First-principles data

formula, space group, case, functional, result
ZrO2, P42/nmc, Pt on Zr's site, r2SCAN, Bader charge of the Pt atom (defect charge -4) -0.04 e
indium arsenide InAs, -, Pt_In center, r2SCAN+rVV10, Bader charge of the Pt atom (defect charge +1) -0.33 e; Bader charge of the Pt atom (defect charge 0) -0.36 e